First-principles data

1. AgB3O5 [Pna21]: r2SCAN meta-GGA elastic tensor component C11 169 GPa, elastic tensor component C12 113 GPa, elastic tensor component C13 96.8 GPa, elastic tensor component C22 287 GPa, elastic tensor component C23 86.8 GPa, elastic tensor component C33 165 GPa
2. inverse Heusler TiFe2Co: r2SCAN meta-GGA elastic tensor component C11 247 GPa, elastic tensor component C12 120 GPa, elastic tensor component C44 110 GPa
3. CaFeO2Cl [C2/m]: r2SCAN+U elastic tensor component C44 16.1 GPa, elastic tensor component C55 31.7 GPa, elastic tensor component C66 46.7 GPa, elastic tensor component C15 2.3 GPa, elastic tensor component C25 1.3 GPa, elastic tensor component C35 7.7 GPa
4. Fe2Rh3 [I4/mmm]: r2SCAN meta-GGA elastic tensor component C11 327 GPa, elastic tensor component C12 166 GPa, elastic tensor component C13 170 GPa, elastic tensor component C33 304 GPa, elastic tensor component C44 122 GPa, elastic tensor component C66 121 GPa
5. Ni4B2S6O25 [P-3]: r2SCAN+U elastic tensor component C15 0.3 GPa
6. β-LiUO2(AsO4): r2SCAN meta-GGA elastic tensor component C24 -11.3 GPa, elastic tensor component C25 -0.1 GPa, elastic tensor component C26 -5.0 GPa, elastic tensor component C34 -6.8 GPa, elastic tensor component C35 -12.5 GPa, elastic tensor component C36 -11.0 GPa
7. SrAuF4 [I4/mcm]: r2SCAN meta-GGA elastic tensor component C11 87.2 GPa, elastic tensor component C12 56.0 GPa, elastic tensor component C13 57.7 GPa, elastic tensor component C33 109 GPa, elastic tensor component C44 25.3 GPa, elastic tensor component C66 27.0 GPa
8. Sc4AuGeC2 [P-6m2]: r2SCAN meta-GGA elastic tensor component C11 197 GPa, elastic tensor component C12 66.7 GPa, elastic tensor component C13 71.9 GPa, elastic tensor component C33 179 GPa, elastic tensor component C44 50.0 GPa
9. Y8NSe4S3 [R-3m]: r2SCAN meta-GGA elastic tensor component C11 164 GPa, elastic tensor component C12 48.5 GPa, elastic tensor component C13 63.3 GPa, elastic tensor component C33 150 GPa, elastic tensor component C44 71.1 GPa, elastic tensor component C14 -24.4 GPa
10. C16H30N4O2S2 [P-1]: r2SCAN+rVV10 elastic tensor component C24 -3.2 GPa, elastic tensor component C25 -0.8 GPa, elastic tensor component C26 -2.0 GPa, elastic tensor component C34 0.5 GPa, elastic tensor component C35 -2.7 GPa, elastic tensor component C36 2.9 GPa
11. Y6BiAs2Te3 [C2/m]: r2SCAN+rVV10 elastic tensor component C11 150 GPa, elastic tensor component C12 23.8 GPa, elastic tensor component C13 30.3 GPa, elastic tensor component C22 126 GPa, elastic tensor component C23 60.9 GPa, elastic tensor component C33 117 GPa
12. LaGa2Al [Amm2]: r2SCAN meta-GGA elastic tensor component C44 32.4 GPa, elastic tensor component C55 65.4 GPa, elastic tensor component C66 56.6 GPa